Within rigid-ion Morse (force field), olivine magnesium orthosilicate (+1.5% [100] uniaxial strain, lateral dimensions fixed) is found to have an elastic strain energy of 1.248 meV atom⁻¹ and a tension-positive uniaxial stress of 2.445 GPa.